First-principles data

Within DD-PBE0 on HSE06 geometries, the B_Al-Sc_Al complex in wurtzite aluminium nitride (charge -1, spin 1/2, about C1 symmetry, nucleus: Sc with 5 N at 2.08 to 2.86 Å, part of the defect and with the most spin) (remark: transition-metal guests' couplings missed their lab check; the orbital term is left out, and may be large) is found to have an isotropic ⁴⁵Sc hyperfine coupling constant A_iso of 34.7 MHz and an anisotropic hyperfine constant b of ⁴⁵Sc (A∥ = a + 2b) of 20.4 MHz.